Simulation summary

According to GGA-PBEsol, the band of the rock of CH3 bonded to N (mixed with the antisymmetric Hf-N stretch of N bonded to two C and Hf; the 3rd highest in wavenumber of 3 such; 2 modes per cell) at the reacting site after the step N-H* + Hf(NMe2)4 → N-Hf(NMe2)3* + HNMe2 on β-Si$_{3}$N$_{4}$(0001) with NH$_{2}$ and NH coverages of 6.0 and 6.0 nm⁻² (cell area 1.5 nm²) (remark: such values missed their lab check in r2SCAN+rVV10; the product may have lower forms) has a harmonic vibrational frequency (intensity-weighted average) of 501 1/cm.
According to CCSD(T)//ωB97X-D3(BJ), the gas-phase ligand exchange Al(CH3CH(CH3)O)(CH3)2 + Si2H6 → AlH(CH3CH(CH3)O)(CH3) + CH3SiH2SiH3 (remark: not checked against measurements) has a heat of reaction ΔH at 298 K of 6.0 kJ/mol.
According to r²SCAN+rVV10, tetragonal P42/nmc HfO$_{2}$ with Er substituting 6.25% of the cation sites and charge-compensating vacancies on 1.56% of the O sites (epitaxially strained to the (111) plane of the polar phase at 0% biaxial strain, in its own lowest-energy orientation, single Hf$_{30}$Er$_{2}$O$_{63}$ SQS) (remark: the tetragonal cell is distorted, and is tetragonal only on average) has a mass density of 10.442 g/cm³ and an effective polar phonon frequency ω$_{eff}$ of 234 1/cm.
At the r²SCAN level, a Ga atom (bonded to 4 O; 2.69 Å from the defect) at an O vacancy (charge +2; the missing O was bonded to 2 In, 1 Ga and 1 Zn; nearest metals In at 2.3 Å, Zn at 2.4 Å, In at 2.4 Å, Ga at 2.7 Å and Zn at 3.2 Å) in amorphous InGaZnO4 (cooled at 3 K/ps) (remark: not checked against measurements; a learned potential made the glass; without the cell's charged background, about 0.2 eV higher per unit of positive charge; with the core hole its sign may differ) shows a ΔE$_{B}$(Ga 1s, initial state) with respect to the pristine-film Ga average of 0.54 eV and an initial-state contribution to the Ga 1s binding energy shift, referenced to the same atom with no defect present of 0.73 eV.
According to one-shot HSE06 on r²SCAN+rVV10 orbitals and geometries, a free-standing (111) slab of monoclinic (P21/c) HfO$_{2}$ with 10 cation layers (nothing adsorbed on either face) (remark: not checked against measurements; the k-mesh can miss a band edge) has an electron affinity (EA) based on the bulk conduction band edge, averaged over the top and bottom surfaces of 2.37 eV.
At the rev-vdW-DF2//r²SCAN+rVV10 level, the reaction BH2* + H* → BH* + H2(g) (elimination from an adsorbed fragment; the group's H leaves with the other site's H, and its B atom bonds to that site) at two bonded surface atoms (Si-BH2 and Si-H) on H-terminated Si(110) (except at the reaction site) (1.25 nm² supercell) (remark: not checked against measurements; an unconfirmed saddle) shows an activation energy of 1.89 eV and a reverse energy barrier from the product state before desorption of 0.17 eV.
According to rev-vdW-DF2, the loss of one O atom from adsorbed CH$_{2}$CHCHCH$_{2}$O to the Ru(10-11) surface, leaving CH$_{2}$CHCHCH$_{2}$* and O* (remark: this method missed its lab check) has an activation energy (E$_{a}$) relative to the adsorbed reactant state of 0.74 eV.
At the transition-state theory on HSE06-D3(BJ)//r²SCAN+rVV10 level, MoCl5 adsorbed on a full inhibitor layer of acetylacetone (enol) (bound by Hacac + OH* → C5H7O2* + H2O; 3.6 per nm²), less one molecule per cell, on amorphous Al$_{2}$O$_{3}$ surface with an OH density of 7.2 nm⁻² (1.11 nm² supercell) (remark: not checked against measurements; a better pose may have been missed; one patch of a glass that a learned potential made; the adsorbed precursor has a lower state, perhaps behind a barrier; the slab has a lower form; with estimated vibrations) shows an activation energy of non-dissociative desorption at 400 °C (Arrhenius) of 0.60 eV, a common logarithm of k$_{des}$ in s⁻¹ for the molecularly adsorbed species leaving intact at 250 °C of 10.8, a common logarithm of k$_{des}$ in s⁻¹ for the molecularly adsorbed species leaving intact at 400 °C of 12.1 and a common logarithm of k$_{des}$ in s⁻¹ for the molecularly adsorbed species leaving intact at 550 °C of 12.9.
At the HSE level, B on Si's site in 4H-SiC (P63mc) (4H polytype, charge 0, spin 1/2, on the hexagonal site of Si, about Cs symmetry, nucleus: B with 3 C at 1.65 to 1.66 Å, part of the defect, 2.41 Å from the atom with the most spin) (remark: in a test radical the isotropic part was over 25% off the all-electron value) shows a smallest-magnitude ¹¹B A-tensor principal component of 1.01 MHz, an intermediate-magnitude principal value of A(¹¹B) of -5.16 MHz, a principal ¹¹B hyperfine coupling constant with the largest absolute value of -5.29 MHz and a core-polarization contribution to the ¹¹B isotropic hyperfine coupling constant of -0.30 MHz.
According to B2GP-PLYP-D3(BJ)//ωB97X-D3(BJ), the gas-phase DI channel e⁻ + IrHF$_{3}$ → 2e⁻ + IrHF$_{2}$⁺ + F (remark: not checked against measurements) has a 0 K thermochemical limit for the reaction of 13.18 eV.
At the rev-vdW-DF2 level, atomic C adsorbed on Si-terminated CoSi2(111) precovered with 3.6 CO per nm² (1.12 nm² cell) shows a minimum bond length from adsorbed-species carbon to surface cobalt of 1.85 angstrom and a minimum bond length from adsorbed-species carbon to surface silicon of 1.85 angstrom.
At the scalar-relativistic MP2 level, a free pair of neutral helium and palladium atoms (lowest electronic state found, relative to the separated-atom limit) (remark: not checked against measurements) shows an interatomic potential energy U(r) at r = 0.7 Å of 65.15 eV, an interatomic potential energy U(r) at r = 0.8 Å of 38.92 eV, an interatomic potential energy U(r) at r = 0.9 Å of 23.47 eV, an interatomic potential energy U(r) at r = 1 Å of 14.05 eV, an interatomic potential energy U(r) at r = 1.1 Å of 8.250 eV and an interatomic potential energy U(r) at r = 1.2 Å of 4.717 eV.